Calculated properties

compound; space group; functional; result
K2Cu2IrO6 (potassium copper iridium oxide); R-3m, rhombohedral; r2SCAN+U; "real part of the dielectric constant at a wavelength of 633 nm -1.0; Im(ε) at 633 nm 4.2"
Ir4Zn2SnGe (iridium zinc tin germanide); P4/mmm, tetragonal; r²SCAN; "average Bader volume per Ir atom 17.9 Å3; average Bader volume per Zn atom 9.8 Å3; average Bader volume per Sn atom 13.8 Å3; average Bader volume per Ge atom 11.0 Å3"